Calculated properties

## Mg4Pd15Ta in P4/mmm
DFT-r2SCAN results
interband contribution to ε2 at 3 eV: 14
interband contribution to ε2 at 5 eV: 5.3

## FeIrPuU in F-43m
DFT-r2SCAN results
interband contribution to ε2 at 0.5 eV: 49
interband contribution to ε2 at 0.75 eV: 46
interband contribution to ε2 at 1 eV: 53
interband contribution to ε2 at 1.25 eV: 61
interband contribution to ε2 at 1.5 eV: 53
interband contribution to ε2 at 2 eV: 49

## Mg3Pd12W in P4/mmm
DFT-r2SCAN results
interband contribution to ε2 at 0.5 eV: 85
interband contribution to ε2 at 0.75 eV: 68
interband contribution to ε2 at 1 eV: 53
interband contribution to ε2 at 1.25 eV: 40
interband contribution to ε2 at 1.5 eV: 40
interband contribution to ε2 at 2 eV: 23

## Ge3Ir4Sr2Ta in P-4m2
DFT-r2SCAN results
interband contribution to ε2 at 3 eV: 14
interband contribution to ε2 at 5 eV: 8.4

## A15 Mo3Ga in Pm-3n
DFT-r2SCAN results
interband contribution to ε2 at 3 eV: 26
interband contribution to ε2 at 5 eV: 12

## ZrPt9Al2 in P4/mmm
DFT-r2SCAN results
interband contribution to ε2 at 3 eV: 18
interband contribution to ε2 at 5 eV: 8.6

## YScB4 in P6/mmm
DFT-r2SCAN results
interband contribution to ε2 at 0.5 eV: 7.5
interband contribution to ε2 at 0.75 eV: 3.1
interband contribution to ε2 at 1 eV: 2.2
interband contribution to ε2 at 1.25 eV: 2.6
interband contribution to ε2 at 1.5 eV: 3.9
interband contribution to ε2 at 2 eV: 9.4

## B4Cr3Ta2 in P21/c
DFT-r2SCAN results
interband contribution to ε2 at 3 eV: 16
interband contribution to ε2 at 5 eV: 13

## In2Zn in Fm-3m
DFT-r2SCAN results
interband contribution to ε2 at 0.5 eV: 20
interband contribution to ε2 at 0.75 eV: 16
interband contribution to ε2 at 1 eV: 23
interband contribution to ε2 at 1.25 eV: 62
interband contribution to ε2 at 1.5 eV: 71
interband contribution to ε2 at 2 eV: 17

## Ba2Ag3Ga5 in P-4m2
DFT-r2SCAN results
interband contribution to ε2 at 0.5 eV: 60
interband contribution to ε2 at 0.75 eV: 35
interband contribution to ε2 at 1 eV: 34
interband contribution to ε2 at 1.25 eV: 25
interband contribution to ε2 at 1.5 eV: 30
interband contribution to ε2 at 2 eV: 16

## K2N3 in Fdd2
r2SCAN+rVV10 results
interband contribution to ε2 at 3 eV: 0.16
interband contribution to ε2 at 5 eV: 0.36

## Hf2N6Sc3Zr in C2/m
DFT-r2SCAN results
interband contribution to ε2 at 0.5 eV: 7.9
interband contribution to ε2 at 0.75 eV: 2.8
interband contribution to ε2 at 1 eV: 2.0
interband contribution to ε2 at 1.25 eV: 1.3
interband contribution to ε2 at 1.5 eV: 0.86
interband contribution to ε2 at 2 eV: 0.39

## RuScZr2 in P4mm
DFT-r2SCAN results
interband contribution to ε2 at 3 eV: 17
interband contribution to ε2 at 5 eV: 10

## AgMg in Pnma
DFT-r2SCAN results
interband contribution to ε2 at 3 eV: 6.9
interband contribution to ε2 at 5 eV: 2.3

## Cr4RuIr in F-43m
DFT-r2SCAN results
interband contribution to ε2 at 0.5 eV: 110
interband contribution to ε2 at 0.75 eV: 98
interband contribution to ε2 at 1 eV: 53
interband contribution to ε2 at 1.25 eV: 41
interband contribution to ε2 at 1.5 eV: 57
interband contribution to ε2 at 2 eV: 45

## Al3B8Ru9 in P-62m
DFT-r2SCAN results
interband contribution to ε2 at 3 eV: 16
interband contribution to ε2 at 5 eV: 12

## CuGaO2 in I-42d
DFT-r2SCAN results
interband contribution to ε2 at 3 eV: 1.0
interband contribution to ε2 at 5 eV: 2.6

## BaPdAgSn2 in P4/nmm
DFT-r2SCAN results
interband contribution to ε2 at 3 eV: 5.2
interband contribution to ε2 at 5 eV: 6.3

## CaPd4Ga2 in P42/mnm
DFT-r2SCAN results
interband contribution to ε2 at 0.5 eV: 57
interband contribution to ε2 at 0.75 eV: 40
interband contribution to ε2 at 1 eV: 35
interband contribution to ε2 at 1.25 eV: 25
interband contribution to ε2 at 1.5 eV: 24
interband contribution to ε2 at 2 eV: 16

## CGaSbY4 in Cmcm
DFT-r2SCAN results
interband contribution to ε2 at 3 eV: 12
interband contribution to ε2 at 5 eV: 7.4

## BiPSe2Y4 in P2/m
r2SCAN+rVV10 results
interband contribution to ε2 at 0.5 eV: 15
interband contribution to ε2 at 0.75 eV: 4.7
interband contribution to ε2 at 1 eV: 2.9
interband contribution to ε2 at 1.25 eV: 8.0
interband contribution to ε2 at 1.5 eV: 4.9
interband contribution to ε2 at 2 eV: 5.2

## Pt5RhSc4 in C2/m
DFT-r2SCAN results
interband contribution to ε2 at 0.5 eV: 96
interband contribution to ε2 at 0.75 eV: 58
interband contribution to ε2 at 1 eV: 40
interband contribution to ε2 at 1.25 eV: 35
interband contribution to ε2 at 1.5 eV: 25
interband contribution to ε2 at 2 eV: 19

## Ac2BrIr in R-3m
r2SCAN+rVV10 results
interband contribution to ε2 at 0.5 eV: 43
interband contribution to ε2 at 0.75 eV: 28
interband contribution to ε2 at 1 eV: 15
interband contribution to ε2 at 1.25 eV: 8.4
interband contribution to ε2 at 1.5 eV: 5.3
interband contribution to ε2 at 2 eV: 4.5

## B2CoLaRu in I-4m2
DFT-r2SCAN results
interband contribution to ε2 at 3 eV: 12
interband contribution to ε2 at 5 eV: 7.3